DFT results

Compound & Symmetry & Case & Functional & Remark & Formation enthalpy [eV per atom] & observed \\
\hline
CaLaPd4Ge2 & P-6m2 & - & r2SCAN & - & -0.8 & - \\
Ge1 Ta2 & I4/mcm & - & r2SCAN+D3(BJ) & - & -0.4 & - \\
chalcopyrite CuBSe$_2$ & - & - & LDA & doubtful: it includes the strain energy of another functional's geometry & -0.1 & - \\
orthorhombic LaTiO$_3$ & - & - & HSE06 & doubtful: it includes the strain energy of another functional's geometry & -3.3 & - \\
Cu1 In1 Te2 & Pmn2$_1$ & - & PET-OMat-S+D3(BJ) (machine-learned potential) & - & -0.2 & Cu1 In1 Te2 (I-42d): formation enthalpy -107.1 kJ/mol \\
O1 Pb1 S1 & P2$_1$3 & - & WC & doubtful: it includes the strain energy of another functional's geometry & -0.3 & - \\
Ag4 La3 O4 Y1 & I4mm & - & PBEsol & - & -2.0 & - \\
Hf1 O8 Ti2 W1 & P$\bar{4}$m2 & - & r2SCAN & - & -3.0 & - \\
Mo7 Ta1 W1 & Imm2 & - & SevenNet-0 (machine-learned potential) & - & -0.1 & - \\
As2 Ge3 P1 & C2/m & 2D sheet, 1-layer slab & LDA & doubtful: it includes the strain energy of another functional's geometry & 0.1 & - \\
HfSnSSe3 & Pm & - & rVV10 & - & -0.8 & - \\
HfAu2Zn & Fm-3m & - & HSE06 & doubtful: it includes the strain energy of another functional's geometry & -0.5 & - \\